{"compound": "CsRbAu2", "space_group": "R-3m", "system": "compare: mixture", "method": "RPBE against the same mixture relaxed again", "ΔE_RPBE vs. competing-phase mixture [meV/atom]": -33}
{"compound": "ScRh3O6", "space_group": "P21/c", "method": "r²SCAN", "volume per atom [Å^3/atom]": 10.7}